Simulation summary

DFT (PBE) run on In8N5As3 in Pm finished: ⟨d⟩ from the N site to its 4 NNs = 2.247 Å
DFT (PBEsol) run on In3GaN3Sb in Pm finished: ⟨d⟩ from the N site to its 4 NNs = 2.185 Å
r2SCAN meta-GGA run on In3AlN4 in #6 finished: ⟨d⟩ from the N site to its 4 NNs = 2.101 Å
DFT (PBEsol) run on Ga3AlN2As2 in #8 finished: ⟨d⟩ from the N site to its 4 NNs = 2.074 Å
DFT (PBE) run on Ga4AlN5 in Cm finished: ⟨d⟩ from the N site to its 4 NNs = 1.957 Å
r2SCAN meta-GGA run on In2GaAlN4 in #8 finished: ⟨d⟩ from the N site to its 4 NNs = 2.047 Å
DFT (PBEsol) run on Bi4NO4I in #12 finished: ⟨d⟩ from the N site to its 4 NNs = 2.517 Å
DFT (PBEsol) run on In4Ga2NAs5 in C2 finished: ⟨d⟩ from the N site to its 4 NNs = 2.138 Å